Computed values

Formula  Case  Method  Remark  Result
V_O + 2H defect close to the HfO₂/Si(001) interface  1.1 Å deep in a-HfO₂ from interface 1 (top (001) surface of Si)  HISS  one site in one model; the same calculation in HSE06 missed its lab check  trap energy E_T − E_V for the +2/0 transition, referenced to the Si valence band 1.19 eV
C on Si's site near the interface of SiO2 on Si(001) (model 3)  a-SiO₂ side, 1.4 Å from interface 2, site with 4 O nearest neighbors  HISS  one site in one model; one charge is only metastable; the same calculation in HSE06 missed its lab check  trap energy E_T − E_V for the 0/-1 transition, referenced to the Si valence band 3.01 eV
S-treated OSi2≡Si dangling bond near the interface of the HfO₂/SiO₂ bilayer on Si(001)  0.5 Å inside the Si from interface 4, where its bottom (001) surface meets SiO₂  HSE06  one site in one model; a lower structure may be missing; the passivant also bonds to other atoms; its rebonding leaves an atom further out short of a bond; this method missed its lab check  trap energy E_T − E_V for the +1/0 transition, referenced to the Si valence band 0.28 eV
interstitial H in the Al₂O₃/Si(001) interface region  0.5 Å into the amorphous Al2O3 from interface 1, the upper (001) face of Si against Al2O3, bonded to 1 O at charge +1, bonded to 1 Al at charge -1  r2SCAN  one site in one model; its depth differs with its charge; the same calculation in HSE06 missed its lab check  trap energy E_T − E_V for the +1/-1 transition, referenced to the Si valence band 0.67 eV